Simulation summary

r2SCAN predicts that CdTe (F-43m) with Na on 1.56% of the Cd sites (2.3×10²⁰ cm⁻³) (periodic array of neutral dopants, at the undoped r2SCAN+rVV10 lattice, site symmetry -43m) (remark: not checked against measurements) has a mean Na nearest-neighbour bond length of 2.921 Å, a displacement of the Na atom from its ideal lattice site of 0.00 Å and an avg. NN bond length of the replaced host atom (undoped) of 2.822 Å.